crystal	system	functional	remark	ε(+2/+1) − E_VBM, In0.5Ga0.5As [eV]	ε(+2/0) − E_VBM, In0.5Ga0.5As [eV]	ε(+1/0) − E_VBM, In0.5Ga0.5As [eV]
O vacancy with 2 N in place of 2 O beside it near the interface of Al2O3 on cation-terminated In0.5Ga0.5As(001)	distance into In0.5Ga0.5As from interface 1: 0.1 Å (upper cation-terminated (001) face of In0.5Ga0.5As, Al2O3 overlayer)	HISS	one site in one model; one charge is only metastable; the same calculation in HSE06 missed its lab check	-0.36	-0.42	-0.48